Q: What does DFT (PBEsol) give for trigonal CSSiZn (P3m1, #156)?
A: The Debye temperature from elastic constants is 625.4 K.